Simulation summary

Compound & Space group & Functional & Result \\
\hline
Pd3PtSi2 & Pmc2_1 & r2SCAN & interband contribution to ε2 at 0.5 eV 33; interband contribution to ε2 at 0.75 eV 17; interband contribution to ε2 at 1 eV 20; interband contribution to ε2 at 1.25 eV 23; interband contribution to ε2 at 1.5 eV 26; interband contribution to ε2 at 2 eV 25 \\
Na3AgU2S6 & C2/m & r2SCAN & N_4d(EF) of Ag in states/(eV·Ag atom) 0.003; N_6d(EF) of U in states/(eV·U atom) 0.056; N_5f(EF) of U in states/(eV·U atom) 0.70; N_3p(EF) of S in states/(eV·S atom) 0.032 \\
Ti3SCl7 & P3 & HSE06 & calculated Eg^dir 2.47 eV \\
Y2MnGa10 & I4/mmm & r2SCAN & total magnetic moment per atom 0.2 Bohr magnetons per atom \\
LaNi4Rh & Cmmm & r2SCAN & bare intraband plasma frequency ħω_p 3.76 eV; smallest eigenvalue of the unscreened plasma frequency tensor 3.57 eV; position of the lowest plasmon resonance 8.59 eV; negative of the ratio of the real to the imaginary part of the permittivity at 633 nm 0.20; solar absorptance αs (opaque) 37 %; T_lum (film thickness 10 nm) 19 % \\
Y3Ag3In8 & Immm & r2SCAN & formation energy per atom -0.4 eV per atom \\
K2LiNbO4 & C2/m & r2SCAN & calculated Eg^dir 4.84 eV \\
K3SmTm2S6 & C2/m & r2SCAN+rVV10 & electron m* (∥ b) 0.49 m_e; a-axis electron effective mass 0.49 m_e; electron effective mass perpendicular to the ab plane 0.71 m_e \\